DFT results

the reaction CH3CH2C(O)CHCHCHCH* → CH3CHC(O)CHCHCHCH* + H* on Ni(111) | harmonic transition-state theory on optB88-vdW//rev-vdW-DF2 (remark: the same calculation in rev-vdW-DF2 missed its lab check on barriers) | base-10 logarithm of the forward reaction rate constant in s⁻¹ at 200 °C 8.8 | base-10 logarithm of the forward reaction rate constant in s⁻¹ at 300 °C 9.5 | base-10 logarithm of the forward reaction rate constant in s⁻¹ at 400 °C 10.0
bare Mo(110), reaction MoCp2H2 → MoH(C5H5)2* + H* (MoCp2H2 = bis(cyclopentadienyl)dihydridomolybdenum) at a full inhibitor layer of (dimethylamino)trimethylsilane (bound by SiMe3(NMe2) → SiC5H14N* + ½ H2; 2.0 per nm²), 1.54 nm² cell, gas at 10 Pa | transition-state theory on optB88-vdW//r2SCAN+rVV10 (remark: not checked against measurements; from a constrained structure, not a true saddle; the inhibitors move aside, over an unknown barrier; the top may be a constrained point on the way into the layer; with estimated vibrations) | log10(k/s⁻¹) from the adsorbed state at 250 °C 2.1
lattice diffusion of O in fcc Rh | r²SCAN (remark: this method missed its lab check) | Q (formation + migration) 1.53 eV
gaseous MoO2Cl(OtBu)⁻, doublet, anion of: (tert-butoxo)chlorodioxomolybdenum | ωB97X-D3(BJ) | zero-point energy correction 3.626 eV